Computed values

FSG (SiOF) with 7 at.% F (modeled as Si<sub>36</sub>F<sub>8</sub>O<sub>68</sub>), reaction Si-O + HCl → Si-Cl + H-O of one molecule with one Si-O bond, at one 1.62 Å bond picked for a low product, with the attacked Si bonded to 1 F and 3 O, and the leaving O to 2 Si at an angle of 135° to the bond | r2SCAN+rVV10 (remark: this method missed its lab check on reaction energies; the glass is a bond-switching model) | E(product) − E(empty glass) − E(free molecule): -0.24 eV
clean copper (110) surface, reaction HfCl4 → HfCl3* + Cl*, 1.08 nm² cell | optB88-vdW//r2SCAN+rVV10 (remark: not checked against measurements) | E(adsorbed products) − E(separated reactants), with the surface annealed: -1.36 eV
reaction MoO(Cp)* → MoO* + (Cp)* on Mo(111) | optB88-vdW//rev-vdW-DF2 (remark: this method puts whole depositions too far uphill) | reaction energy with each species adsorbed separately: -0.08 eV
clean tungsten (110) surface, reaction HfCp(NMe2)3 → C11H22HfN3* + H* (by C-H scission; HfCp(NMe2)3 = (cyclopentadienyl)tris(dimethylamido)hafnium) at a full inhibitor layer of (dimethylamino)trimethylsilane (bound by SiMe3(NMe2) → SiC5H14N* + ½ H2; 2.0 per nm²), less one molecule per cell,, 1.48 nm² cell | r2SCAN+rVV10 (remark: not checked against measurements) | final-state energy with products adsorbed, relative to reactants at infinite separation: -2.89 eV
dissociation of adsorbed PH<sub>2</sub> into adsorbed PH and H on Rh(111) | r2SCAN+rVV10//rev-vdW-DF2 (remark: not checked against measurements; the slab's lower magnetic state isn't used) | reaction energy with each species adsorbed separately: -0.81 eV
the reaction Ru(chd)(CO)3* + O* → Ru(chd)(CO)2* + CO2* on Ru(10-11), chd: 1,3-cyclohexadiene | rev-vdW-DF2 (remark: this method puts whole depositions too far uphill) | reaction energy with each species adsorbed separately: 0.71 eV
cyclo[CH(SiH<sub>2</sub>)CHCHCHCH]* to cyclo[CH(SiH)CHCHCHCH]* + H* over Ni-terminated δ-Ni<sub>2</sub>Si(100) (axes b < a < c) | rev-vdW-DF2 (remark: not checked against measurements) | reaction energy with each species adsorbed separately: 0.12 eV
a-SiO<sub>2</sub> (4.1 OH/nm²), reaction O-[C3H9Si]* + TaCl5 → O-TaCl4* + [C3H9Si]Cl at a full inhibitor layer of (dimethylamino)trimethylsilane (bound by SiMe3(NMe2) + H* → SiC3H9* + C2H7N; 2.8 per nm²), 1.45 nm² cell | ωB97M-V//r2SCAN+rVV10 (remark: not checked against measurements; one patch of a glass that a learned potential made; the slab has a lower form) | final-state energy with products adsorbed, relative to reactants at infinite separation: -0.36 eV | overall reaction energy, separated reactants to separated products: -0.67 eV
amorphous Si3N4 with 4.3 NH2 and 4.3 NH per nm², reaction Mo(MeCp)(CO)2(NO) → Mo(MeCp)(CO)(NO)* + CO (Mo(MeCp)(CO)2(NO) = dicarbonyl(methylcyclopentadienyl)(nitrosyl)molybdenum) at a full inhibitor layer of acetic acid (bound by AcOH + NH2* → C2H3O2* + NH3; 4.3 per nm²), 1.16 nm² cell | HSE06-D3(BJ)//r2SCAN+rVV10 (remark: not checked against measurements; its edge-sharing tetrahedra may be unusually reactive; one patch of a glass that a learned potential made; the slab has a lower form) | final-state energy with products adsorbed, relative to reactants at infinite separation: 1.09 eV | overall reaction energy, separated reactants to separated products: 1.30 eV
Si(111) with a full layer of H, one on each top Si atom, etch step (*Si)GeH2F → *SiH + GeHF(g) (GeHF leaving), 1.15 nm² cell | rev-vdW-DF2//r2SCAN+rVV10 (remark: r2SCAN+rVV10 missed its lab check on desorption; other bonds change too) | reaction energy to the separated products: 1.33 eV
reaction W((CH3)3CN)2(N(CH3)2)* → W((CH3)3CN)(N(CH3)2)* + (CH3)3CN* on Si-terminated tetragonal WSi2(112) | rev-vdW-DF2 (remark: this method puts whole depositions too far uphill) | reaction energy with each species adsorbed separately: -0.64 eV
the reaction HCO* → CH* + O* on Si-terminated PtSi(011) (axes b < a < c) | r2SCAN+rVV10//rev-vdW-DF2 (remark: not checked against measurements; the surface itself rearranges) | reaction energy with each species adsorbed separately: 0.06 eV